Computed values

According to PET-OMat-S (machine-learned potential), Ga5AlN6 (R3) (under biaxial strain of -0.8% in the (0001) plane) has a total energy per atom referenced to zero strain of 1.992 meV/atom and a mean in-plane normal stress in the tension-positive convention of -3.429 GPa.
At the PET-OMat-S (machine-learned potential) level, cubic CsPbBr3 (Pm-3m) (remark: without LO-TO splitting) shows a highest optical phonon frequency at Γ of 77 1/cm.
At the r2SCAN meta-GGA level, SnSi5C4Ge2 (P3m1) (remark: doubtful: it includes the strain energy of another functional's geometry) shows a formation enthalpy of 0.32 eV/atom.
At the PET-MAD-S 1.6 (machine-learned potential) level, VWC2 (P-6m2) shows a bulk elastic modulus of 255 GPa.
According to PW91, half-Heusler LuPtSb (F-43m) (remark: without LO-TO splitting) has a highest optical phonon frequency at Γ of 139 1/cm.
According to PBE+D3(BJ), rhombohedral As (2 GPa, relaxed from C2/m) has a H − H(Cmce) of -56.77 meV/atom.
According to GGA-PBE, Fe5Pt2 (C2/m) has a D(E) averaged from about 0.2 eV below to about 0.2 eV above EF of 0.970 states/eV per atom, a spin polarisation near the Fermi level of -53.40 % and a highest spin moment of any atom of 2.739 μ_B.
According to GGA-PBE, a two-dimensional (2D) nanosheet of MnBi2Te4 (isotropic in-plane strain of +3%) has an E_vac − E_VBM of 5.02 eV.
At the GGA-PBEsol level, cubic Rb3Bi (Fm-3m) shows a formation enthalpy of -0.34 eV/atom.
At the GGA-PBE level, Sc2InGaO6 (R3) (remark: doubtful) shows a hole effective mass mh* harmonically averaged over directions of 1.812 mₑ.
According to GGA-PBEsol, Zr2N2O (I4/mmm) has a formation enthalpy of -2.23 eV/atom.
At the DFT-LDA level, a two-dimensional (2D) nanosheet of WReO6 (remark: doubtful) shows a D(E) averaged from about 0.2 eV below to about 0.2 eV above EF of 0.272 states/eV per atom.